Formula, Space group, Method, Result
SnInCd2Pd2Li2, No. 115, DFT-r2SCAN, DOS(EF) (with SOC) 0.26 per eV per atom
Nb12AlSn3, Pmmm, DFT-r2SCAN, DOS(EF) (with SOC) 1.40 per eV per atom
Np2S3, Pnma, DFT-r2SCAN, DOS(EF) (with SOC) 0.19 per eV per atom
Pd3IrLa2Ge4, No. 115, DFT-r2SCAN, DOS(EF) (with SOC) 0.53 per eV per atom
AlGd2SiI2, No. 156, r2SCAN+rVV10, DOS(EF) (with SOC) 0.24 per eV per atom
Fe2NbSn, Fm-3m, DFT-r2SCAN, DOS(EF) (with SOC) 0.40 per eV per atom
Sc4IrZn2Ga, R-3m, DFT-r2SCAN, DOS(EF) (with SOC) 0.49 per eV per atom
WTa2Sc3C6, No. 12, DFT-r2SCAN, DOS(EF) (with SOC) 0.19 per eV per atom; cohesive energy per atom with spin-orbit coupling (SOC) 7.41 eV atom⁻¹
Mg14MnSb, P-6m2, DFT-r2SCAN, DOS(EF) (with SOC) 0.40 per eV per atom
Nb5Ta6Ti, No. 71, DFT-r2SCAN, DOS(EF) (with SOC) 1.35 per eV per atom; cohesive energy per atom with spin-orbit coupling (SOC) 6.78 eV atom⁻¹
Sn4PdP2, No. 10, r2SCAN+rVV10, DOS(EF) (with SOC) 0.25 per eV per atom
PtPdRhSc, No. 47, DFT-r2SCAN, DOS(EF) (with SOC) 1.00 per eV per atom
PtFe4Nb, No. 216, DFT-r2SCAN, DOS(EF) (with SOC) 0.36 per eV per atom; cohesive energy per atom with spin-orbit coupling (SOC) 5.17 eV atom⁻¹
Pt2Sc, No. 62, DFT-r2SCAN, DOS(EF) (with SOC) 0.35 per eV per atom; cohesive energy per atom with spin-orbit coupling (SOC) 5.91 eV atom⁻¹
BaSrSn3, Cmcm, DFT-r2SCAN, DOS(EF) (with SOC) 0.35 per eV per atom
Ir12RhFe3, No. 123, DFT-r2SCAN, DOS(EF) (with SOC) 0.86 per eV per atom; cohesive energy per atom with spin-orbit coupling (SOC) 6.06 eV atom⁻¹